Calculated properties

## quartz (SiO2) in P3221, boron–hydrogen defect pair (B_Si–H_i), charge 0, C1 symmetry, local vibrational mode: the 3rd highest of 7
DFT (r2SCAN) results
fraction of the mode's kinetic energy localized on the defect's B atom: 0.50
proportion of the vibrational mode's kinetic energy carried by an O neighbour 1.37 Å away from the B of the defect (greater share of 2 such neighbours): 0.15
normalized kinetic energy distribution (KED) weight in the mode for a neighboring O atom 1.38 Å away from the defect's B: 0.13
fraction of the mode's kinetic energy on an O atom 1.37 Å from the defect's B (smaller fraction of 2 such atoms): 0.07
angle of the mode eigenvector to the crystallographic c axis at the defect's boron atom: 66 deg

## Ca-doped m-ZrO2 (P21/c), 6.25 cat% Ca, with 3.12% compensating O vacancies, -2% biaxial strain relative to the polar phase's (001) plane, lowest-energy orientation for this phase, one Zr30Ca2O62 SQS cell
r2SCAN+rVV10 results
remark: the monoclinic phase is strongly distorted
effective coordination number of Ca: 5.9
average bond length of Ca: 2.251 Å
effective coordination number of Zr: 6.4
average bond length of Zr: 2.114 Å
effective coordination number of O: 3.3
average bond length of O: 2.122 Å

## the reaction CH3NH2* → CH3NH* + H* on Ru(10-11)
optB88-vdW//rev-vdW-DF2 results
remark: the same calculation in rev-vdW-DF2 missed its lab check
forward activation barrier from the adsorbed reactant: 0.93 eV
ETS relative to the gas-phase reactant: -0.51 eV

## thermal ALD of Ni2Si on Ni-terminated δ-Ni2Si(100) (axes b < a < c) from Ni(EtCp)2, then Si2H6, doses: 10 Pa for 2 s then 100 Pa for 10 s, with 5 s purges
a mean-field microkinetic model on RPBE//rev-vdW-DF2 (worse than guessing on published processes) results
remark: this model missed its lab check; growth from the precursor alone may be false; the model has no sink for the precursor's carbon, so any that stays limits growth; saturation is unsure, as dense layers rebuild the surface; no growth of Ni2Si; that may be false, as this functional puts deposition too far uphill
net growth per cycle (GPC) of Ni at 100 °C: 0.00 atoms/nm²
net growth per cycle (GPC) of Si at 100 °C: 0.00 atoms/nm²
net growth per cycle (GPC) of Ni at 200 °C: 0.00 atoms/nm²
net growth per cycle (GPC) of Si at 200 °C: 0.00 atoms/nm²
net growth per cycle (GPC) of Ni at 300 °C: 0.00 atoms/nm²
net growth per cycle (GPC) of Si at 300 °C: 0.00 atoms/nm²

## low-density amorphous InGaZnO4 (5.53 g/cm³), Zn atom (bonded to 4 O at 1.86 to 2.18 Å), pristine, quenched model 2
DFT (r2SCAN) results
remark: such values missed their lab check; a learned potential made the glass
⁶⁷Zn quadrupole coupling constant (C_Q): -37.9 MHz
electric field gradient asymmetry parameter: 0.73

## amorphous ternary oxide containing indium and zinc in a mole ratio of 1 to 3, In atom (bonded to 6 O; to 5 O without the defect; 2.68 Å from the defect) at interstitial H (charge -1; as a hydroxyl; nearest metals Zn at 2.3 Å, Zn at 2.4 Å, In at 2.7 Å, Zn at 2.7 Å and Zn at 2.8 Å)
DFT (r2SCAN) results
remark: such values missed their lab check, which had only other elements; a learned potential made the glass; it may ionize in a larger cell; metals trap two of the electrons, and in HSE06 such forms are almost never as stable as charge +1
¹¹⁵In NMR quadrupolar coupling parameter C_Q: -102 MHz
electric field gradient asymmetry parameter: 0.80

## Cu2O(100) with 5.6 bridging OH/nm² (model of native copper oxide), reaction HfCp(OMe)3 → Hf(C5H5)(OMe)2* + OMe* (with one of the surface's OH pulled off it and onto the Hf, so that the unit has no bond to the surface; HfCp(OMe)3 = (cyclopentadienyl)trimethoxohafnium), in-plane cell area 1.43 nm²
rev-vdW-DF2//r2SCAN+rVV10 results
remark: r2SCAN+rVV10 missed its lab check on barriers
activation barrier from the adsorbed state: 0.48 eV
transition-state energy relative to the separated reactants: -0.44 eV

## Ga2O3 (amorphous), O atom (bonded to 3 Ga; 2.73 Å from the defect) at interstitial H (charge -1; as a hydroxyl; nearest metals Ga at 2.4 Å, Ga at 2.7 Å, Ga at 3.6 Å, Ga at 3.7 Å and Ga at 3.7 Å)
DFT (r2SCAN) results
remark: not checked against measurements; a learned potential made the glass; metals trap two of the electrons, and in HSE06 such forms are almost never as stable as charge +1; without the cell's charged background, about 0.2 eV higher per unit of positive charge; with the core hole its sign may differ
O 1s binding energy shift in the initial-state approximation, relative to the O mean in the pristine film: -0.59 eV
initial-state O 1s core-level binding energy shift relative to the same atom in the defect-free structure: -0.48 eV